Computed values

crystal  symmetry  theory  formation energy [eV atom⁻¹]
NbCo4Pt  F-43m  MACE-MPA-0 (machine-learned potential)  -0.2